First-principles data

FeNi3Pd6 (space group P2_1/m) | r²SCAN | EFG tensor eigenvalue V_zz for Fe -0.61 ×10²¹ V/m² | electric field gradient asymmetry η at the iron nucleus 0.59